{"compound": "(100)-oriented Si substrate (2×1, every dimer atom bonded to one Cl) relative to an amorphous SiO2 substrate (4.1 OH/nm²)", "system": "initial uptake of Si3H8 with no inhibitor, at 10 Pa precursor", "method": "transition-state theory on optB88-vdW//r2SCAN+rVV10 (no better than guessing on published processes)", "remark": "r2SCAN+rVV10 missed its lab check on sticking probabilities; first steps on ideal surfaces, not a film's selectivity; one patch of a glass that a learned potential made; the limits are for a further step that takes 1 s or no time; the slab has a lower form; this approach missed its lab check on selectivity; uptake on Cl-terminated Si is rough", "log10(uptake rate on Cl-terminated Si / uptake rate on SiO2) at 400 °C (lower bound)": -4.4, "log10(uptake rate on Cl-terminated Si / uptake rate on SiO2) at 500 °C (lower bound)": -3.9, "log10(uptake rate on Cl-terminated Si / uptake rate on SiO2) at 600 °C (lower bound)": -3.5, "upper limit of the log10 uptake rate ratio, Cl-terminated Si vs. SiO2, at 400 °C": -3.0, "upper limit of the log10 uptake rate ratio, Cl-terminated Si vs. SiO2, at 500 °C": -2.5, "upper limit of the log10 uptake rate ratio, Cl-terminated Si vs. SiO2, at 600 °C": -2.2}